[PET-OMat-S (machine-learned potential)] La1 Lu1 O3 [P3m1], -0.75% uniaxial strain along [11-20]: wavenumber of the lowest-lying optical phonon at the Brillouin zone centre (negative if imaginary) = 92.75 1/cm